Relaxed structures from a DFT study of the reaction MeOH → OMe* + H* (dissociative adsorption) on bare α-quartz SiO2(0001), closed by siloxane bridges

They can include metastable forms, forms that only their symmetry keeps from distorting, and reference structures, such as a clean host or a free molecule. Many lattices were held, and may come from another functional. Learned potentials proposed many of the starting structures, and made any amorphous part.

A slab (1 C, 18 H, 78 O and 35 Si atoms), relaxed in r2SCAN+rVV10 with the first 56 atoms held:
132
Lattice="12.8783 0 0 -6.4392 11.153 0 0 0 25" pbc="T T F"
O 4.898 0.035 6
H 0.004 0.703 6.009
O 0.299 1.628 6
H 8.283 2.296 6.009
O 8.578 3.221 6
H 3.683 3.89 6.009
O 3.978 4.815 6
H -0.916 5.483 6.009
O -0.621 6.408 6
H 7.363 7.076 6.009
O 7.658 8.001 6
H 2.764 8.669 6.009
O 3.058 9.595 6
H -1.836 10.263 6.009
H 6.634 0.006 6.192
H 2.035 1.599 6.192
H 10.314 3.192 6.192
H 5.714 4.786 6.192
H 1.115 6.379 6.192
H -3.484 7.972 6.192
H 4.794 9.565 6.192
O 7.541 0.274 6.441
O 2.942 1.867 6.441
O -1.658 3.46 6.441
O 6.621 5.053 6.441
O 2.022 6.647 6.441
O -2.578 8.24 6.441
O 5.701 9.833 6.441
Si 4.106 0.968 7.098
Si -0.493 2.562 7.098
Si 7.786 4.155 7.098
Si 3.187 5.748 7.098
Si -1.413 7.341 7.098
Si 6.866 8.935 7.098
Si 2.267 10.528 7.098
O 9.677 0.513 7.697
O 5.077 2.107 7.697
O 0.478 3.7 7.697
O 8.757 5.293 7.697
O 4.157 6.887 7.697
O -0.442 8.48 7.697
O -5.042 10.073 7.697
O -0.869 1.538 8.291
O 7.41 3.131 8.291
O 2.81 4.724 8.291
O -1.789 6.317 8.291
O 6.49 7.911 8.291
O 1.891 9.504 8.291
O -2.709 11.097 8.291
Si 10.744 0.739 8.89
Si 6.144 2.333 8.89
Si 1.545 3.926 8.89
Si -3.054 5.519 8.89
Si 5.225 7.113 8.89
Si 0.625 8.706 8.89
Si -3.974 10.299 8.89
O 10.195 4.051 9.411
O 4.718 10.439 9.445
O 6.547 0.88 9.45
O 1.94 2.471 9.466
O 5.641 5.664 9.455
O 0.984 7.248 9.482
O -3.544 8.86 9.467
O 10.148 1.573 10.134
O 5.545 3.165 10.129
O 0.975 4.751 10.142
O -3.63 6.36 10.135
O 4.628 7.945 10.131
O 0.059 9.552 10.14
O -4.58 11.135 10.136
Si 1.882 1.477 10.726
Si 10.261 3.088 10.7
Si 5.569 4.667 10.714
Si 0.939 6.247 10.744
Si -3.615 7.858 10.723
Si 4.634 9.448 10.708
Si 0.051 11.053 10.723
H -0.48 2.907 11.366
O -1.283 3.43 11.513
O 7.739 0.291 11.677
O 0.562 1.647 11.692
O 3.12 1.811 11.7
O 4.264 4.794 11.671
O 6.835 4.981 11.668
O -0.352 6.265 11.726
O 2.198 6.62 11.688
O 7.951 7.987 11.667
O -2.359 8.182 11.692
O 3.327 9.572 11.66
O 5.89 9.793 11.667
O -1.255 11.151 11.683
O 9.074 3.315 11.772
Si 7.887 0.366 13.293
Si 0.515 1.466 13.338
Si 3.265 1.907 13.315
Si 4.24 4.628 13.294
Si 6.99 5.066 13.282
Si 2.334 6.698 13.304
Si 7.915 7.811 13.289
Si -2.23 8.268 13.31
Si 3.294 9.419 13.286
Si 6.031 9.878 13.28
Si -1.281 10.997 13.309
Si 8.974 3.064 13.371
Si -0.395 6.132 13.35
O -5.811 11.045 13.649
O 8.961 1.484 13.692
O 4.295 3.071 13.695
O 7.995 6.253 13.676
O 3.355 7.868 13.701
O -1.209 9.44 13.712
O 7.561 3.678 13.846
O 1.955 10.09 13.843
O 3.808 0.5 13.874
O 6.429 0.622 13.934
O 1.812 2.203 13.949
O -0.289 4.634 13.896
O 2.903 5.297 13.863
O 5.538 5.344 13.927
O -1.726 6.852 13.887
O 0.88 6.947 13.942
O 6.57 8.473 13.85
O -3.688 8.56 13.934
O 4.581 10.161 13.92
O -0.814 2.05 13.988
O 10.127 3.785 14.216
Si -1.21 3.5 14.588
O -0.974 3.474 16.178
H -0.214 5.344 16.692
H -1.99 5.192 16.801
C -1.038 4.673 16.954
H -0.95 4.393 18.003

A slab (1 C, 18 H, 78 O and 35 Si atoms), relaxed in r2SCAN+rVV10 with the first 56 atoms held:
132
Lattice="12.8783 0 0 -6.4392 11.153 0 0 0 25" pbc="T T F"
O 4.898 0.035 6
H 0.004 0.703 6.009
O 0.299 1.628 6
H 8.283 2.296 6.009
O 8.578 3.221 6
H 3.683 3.89 6.009
O 3.978 4.815 6
H -0.916 5.483 6.009
O -0.621 6.408 6
H 7.363 7.076 6.009
O 7.658 8.001 6
H 2.764 8.669 6.009
O 3.058 9.595 6
H -1.836 10.263 6.009
H 6.634 0.006 6.192
H 2.035 1.599 6.192
H 10.314 3.192 6.192
H 5.714 4.786 6.192
H 1.115 6.379 6.192
H -3.484 7.972 6.192
H 4.794 9.565 6.192
O 7.541 0.274 6.441
O 2.942 1.867 6.441
O -1.658 3.46 6.441
O 6.621 5.053 6.441
O 2.022 6.647 6.441
O -2.578 8.24 6.441
O 5.701 9.833 6.441
Si 4.106 0.968 7.098
Si -0.493 2.562 7.098
Si 7.786 4.155 7.098
Si 3.187 5.748 7.098
Si -1.413 7.341 7.098
Si 6.866 8.935 7.098
Si 2.267 10.528 7.098
O 9.677 0.513 7.697
O 5.077 2.107 7.697
O 0.478 3.7 7.697
O 8.757 5.293 7.697
O 4.157 6.887 7.697
O -0.442 8.48 7.697
O -5.042 10.073 7.697
O -0.869 1.538 8.291
O 7.41 3.131 8.291
O 2.81 4.724 8.291
O -1.789 6.317 8.291
O 6.49 7.911 8.291
O 1.891 9.504 8.291
O -2.709 11.097 8.291
Si 10.744 0.739 8.89
Si 6.144 2.333 8.89
Si 1.545 3.926 8.89
Si -3.054 5.519 8.89
Si 5.225 7.113 8.89
Si 0.625 8.706 8.89
Si -3.974 10.299 8.89
O 10.193 4.05 9.412
O 4.716 10.437 9.443
O 6.548 0.881 9.451
O 1.944 2.471 9.462
O 5.641 5.664 9.455
O 0.979 7.248 9.486
O -3.545 8.86 9.467
O 10.153 1.573 10.137
O 5.545 3.165 10.129
O 0.975 4.75 10.144
O -3.632 6.359 10.134
O 4.627 7.945 10.13
O 0.058 9.553 10.14
O -4.582 11.135 10.135
Si 1.882 1.478 10.722
Si 10.26 3.089 10.703
Si 5.569 4.666 10.713
Si 0.939 6.246 10.749
Si -3.615 7.857 10.723
Si 4.631 9.448 10.707
Si 0.049 11.054 10.724
H -0.475 2.944 11.358
O -1.289 3.442 11.522
O 5.182 0 11.682
O 7.736 0.29 11.679
O 0.56 1.655 11.682
O 3.119 1.81 11.699
O 4.264 4.792 11.669
O 6.835 4.98 11.667
O -0.347 6.257 11.737
O 2.201 6.623 11.688
O 7.949 7.986 11.666
O -2.359 8.18 11.691
O 3.326 9.572 11.66
O 5.888 9.794 11.664
O 9.072 3.308 11.775
Si 7.882 0.361 13.295
Si 0.507 1.477 13.327
Si 3.261 1.907 13.314
Si 4.238 4.627 13.293
Si 6.988 5.067 13.281
Si 2.336 6.7 13.305
Si 7.913 7.813 13.288
Si -2.231 8.266 13.309
Si 3.294 9.418 13.285
Si 6.029 9.883 13.276
Si -1.286 10.996 13.308
Si 8.969 3.059 13.374
Si -0.39 6.135 13.365
O -5.819 11.056 13.644
O 8.953 1.48 13.701
O 4.292 3.069 13.694
O 7.99 6.256 13.675
O 3.362 7.867 13.7
O -1.21 9.439 13.709
O 7.557 3.677 13.845
O 6.57 8.48 13.85
O 1.954 10.087 13.844
O 3.803 0.499 13.873
O 6.424 0.618 13.936
O 1.807 2.206 13.945
O -0.279 4.638 13.918
O 2.901 5.297 13.86
O 5.535 5.343 13.926
O -1.727 6.851 13.888
O 0.884 6.957 13.942
O -3.689 8.561 13.932
O 4.579 10.165 13.919
O -0.821 2.063 13.976
O 10.118 3.772 14.232
Si -1.212 3.518 14.596
O -0.969 3.558 16.183
H 11.279 1.664 16.8
C 11.2 2.716 17.091
H 10.144 3 17.131
H -1.234 2.847 18.077

A slab (1 C, 18 H, 78 O and 35 Si atoms), relaxed in r2SCAN+rVV10 with the first 56 atoms held:
132
Lattice="12.8783 0 0 -6.4392 11.153 0 0 0 25" pbc="T T F"
O 4.898 0.035 6
H 0.004 0.703 6.009
O 0.299 1.628 6
H 8.283 2.296 6.009
O 8.578 3.221 6
H 3.683 3.89 6.009
O 3.978 4.815 6
H -0.916 5.483 6.009
O -0.621 6.408 6
H 7.363 7.076 6.009
O 7.658 8.001 6
H 2.764 8.669 6.009
O 3.058 9.595 6
H -1.836 10.263 6.009
H 6.634 0.006 6.192
H 2.035 1.599 6.192
H 10.314 3.192 6.192
H 5.714 4.786 6.192
H 1.115 6.379 6.192
H -3.484 7.972 6.192
H 4.794 9.565 6.192
O 7.541 0.274 6.441
O 2.942 1.867 6.441
O -1.658 3.46 6.441
O 6.621 5.053 6.441
O 2.022 6.647 6.441
O -2.578 8.24 6.441
O 5.701 9.833 6.441
Si 4.106 0.968 7.098
Si -0.493 2.562 7.098
Si 7.786 4.155 7.098
Si 3.187 5.748 7.098
Si -1.413 7.341 7.098
Si 6.866 8.935 7.098
Si 2.267 10.528 7.098
O 9.677 0.513 7.697
O 5.077 2.107 7.697
O 0.478 3.7 7.697
O 8.757 5.293 7.697
O 4.157 6.887 7.697
O -0.442 8.48 7.697
O -5.042 10.073 7.697
O -0.869 1.538 8.291
O 7.41 3.131 8.291
O 2.81 4.724 8.291
O -1.789 6.317 8.291
O 6.49 7.911 8.291
O 1.891 9.504 8.291
O -2.709 11.097 8.291
Si 10.744 0.739 8.89
Si 6.144 2.333 8.89
Si 1.545 3.926 8.89
Si -3.054 5.519 8.89
Si 5.225 7.113 8.89
Si 0.625 8.706 8.89
Si -3.974 10.299 8.89
O 10.192 4.05 9.413
O 4.716 10.438 9.443
O 6.546 0.88 9.452
O 1.947 2.472 9.462
O 5.639 5.664 9.456
O 0.985 7.248 9.484
O -3.545 8.861 9.468
O 10.152 1.574 10.136
O 5.544 3.165 10.129
O 0.972 4.749 10.143
O -3.631 6.36 10.134
O 4.626 7.945 10.13
O 0.058 9.552 10.14
O -4.581 11.136 10.135
Si 1.885 1.479 10.722
Si 10.259 3.089 10.704
Si 5.568 4.666 10.714
Si 0.939 6.246 10.745
Si -3.616 7.857 10.723
Si 4.631 9.448 10.707
Si 0.049 11.053 10.724
H -0.472 2.952 11.352
O -1.29 3.44 11.523
O 7.736 0.288 11.678
O 0.564 1.658 11.682
O 3.122 1.81 11.699
O 4.263 4.79 11.672
O 6.834 4.98 11.668
O -0.349 6.265 11.728
O 2.201 6.615 11.688
O 7.95 7.987 11.667
O -2.359 8.181 11.692
O 3.325 9.57 11.659
O 5.888 9.793 11.663
O -1.258 11.149 11.683
O 9.076 3.312 11.782
Si 7.884 0.361 13.294
Si 0.51 1.477 13.326
Si 3.266 1.904 13.314
Si 4.24 4.626 13.295
Si 6.989 5.066 13.283
Si 2.335 6.696 13.304
Si 7.914 7.812 13.289
Si -2.231 8.264 13.31
Si 3.293 9.417 13.285
Si 6.03 9.883 13.276
Si -1.283 10.992 13.309
Si 8.969 3.059 13.381
Si -0.393 6.129 13.354
O -5.816 11.055 13.639
O 8.957 1.478 13.697
O 4.293 3.068 13.699
O 7.991 6.255 13.675
O 3.358 7.865 13.699
O -1.209 9.436 13.712
O 7.555 3.675 13.846
O 1.953 10.084 13.842
O 3.806 0.496 13.874
O 6.426 0.617 13.936
O 1.812 2.203 13.947
O -0.282 4.626 13.891
O 2.901 5.294 13.866
O 5.536 5.344 13.928
O -1.726 6.847 13.885
O 0.882 6.944 13.943
O 6.571 8.48 13.851
O -3.688 8.559 13.934
O 4.579 10.162 13.917
O -0.808 2.067 13.988
O 10.114 3.775 14.242
Si -1.223 3.517 14.599
O -1.055 3.559 16.196
H 0.915 4.231 16.388
H 0.654 2.507 16.758
C 0.223 3.51 16.835
H 0.075 3.758 17.886
